DFT results

tetragonal Ta$_{3}$B$_{2}$(100)/tetragonal La$_{2}$O$_{2}$Te(101) interface | r2SCAN+rVV10 (remark: this method failed a lab check: work of separation) | work of separation per unit area 1.75 J m-2
rhombohedral Sb(01$\bar{1}$5)/tetragonal Mo$_{5}$Si$_{3}$(110) interface | r2SCAN+rVV10 | work of separation per unit area 2.22 J m-2 | shortest distance across the interface 2.62 angstrom | work function difference (film minus the substrate) -0.33 eV
Ag(111) on a Ti-terminated Ti$_{2}$AlN(0001) (211 MAX type) substrate | r2SCAN+rVV10 | interface separation energy 3.40 J m-2 | W$_{ad}$ (capped at 2γ_metal) 2.48 J m-2 | θ$_{c}$ 0 degrees | interlayer distance at the interface 2.29 angstrom
hexagonal MoS$_{2}$(0001)/trigonal SnSe$_{2}$(0001) interface | r2SCAN+rVV10 | work of separation per unit area 0.26 J m-2 | shortest distance across the interface 3.44 angstrom | interfacial dipole energy -0.01 eV
monoclinic CuAl(001)/body-centered tetragonal In(101) interface | r2SCAN+rVV10 | work of separation per unit area 2.07 J m-2 | shortest distance across the interface 2.58 angstrom | work function difference (film minus the substrate) 0.51 eV
hexagonal V$_{2}$AlC(10$\bar{1}$0)/cubic ScPdSb(110) interface | r2SCAN+rVV10 (remark: this method failed a lab check: work of separation) | work of separation per unit area 1.50 J m-2
CuPd(110) on a ZrN(001) (rock salt type) substrate | r2SCAN+rVV10 | interface separation energy 2.94 J m-2 | W$_{ad}$ (capped at 2γ_metal) 2.94 J m-2 | θ$_{c}$ 59 degrees | interlayer distance at the interface 2.37 angstrom
TaN(10$\bar{1}$1) (P$\bar{6}$m2)/rhombohedral BaTiO$_{3}$(11$\bar{2}$0) interface | r2SCAN+rVV10 (remark: this method failed a lab check: work of separation) | work of separation per unit area 2.72 J m-2
I4/mmm K2MgH4(001) on P63/mmc WSe2(0001) | r2SCAN+rVV10 | work of separation per unit area 0.28 J m-2 | shortest distance across the interface 3.45 angstrom | interfacial dipole energy -0.54 eV
fcc Pt(110)/chalcopyrite AgInTe$_{2}$(110) interface | r2SCAN+rVV10 (remark: this method failed a lab check: work of separation) | work of separation per unit area 2.35 J m-2
rhombohedral Al$_{2}$O$_{3}$(11$\bar{2}$3)/chalcopyrite CaGeN$_{2}$(110) interface | r2SCAN+rVV10 | work of separation per unit area 1.91 J m-2 | shortest distance across the interface 1.79 angstrom | interfacial dipole energy 0.16 eV
cubic YSe(100)/cubic LaNi$_{2}$(100) interface | r2SCAN+rVV10 | work of separation per unit area 1.52 J m-2 | shortest distance across the interface 2.38 angstrom | work function difference (film minus the substrate) -0.76 eV
tetragonal YB$_{4}$(100)/orthorhombic CaAg(010) interface | r2SCAN+rVV10 | work of separation per unit area 2.00 J m-2 | shortest distance across the interface 2.26 angstrom | work function difference (film minus the substrate) 1.04 eV
Ni(001) on WSi-ended W5Si3(110) (W5Si3 structure) | r2SCAN+rVV10 (remark: this method failed its lab check) | interface separation energy 5.12 J m-2 | W$_{ad}$ (capped at 2γ_metal) 5.12 J m-2 | θ$_{c}$ 41 degrees
TaCoTe$_{4}$ (2L) | r2SCAN+rVV10 (remark: this method failed a lab check: work of separation) | separation energy per unit area 0.357 J m-2
tetragonal InGaP$_{2}$(100) [zincblende (110)]/tetragonal SrAu$_{2}$O$_{4}$(110) interface | r2SCAN+rVV10 | work of separation per unit area 2.50 J m-2 | shortest distance across the interface 1.55 angstrom | interfacial dipole energy 0.73 eV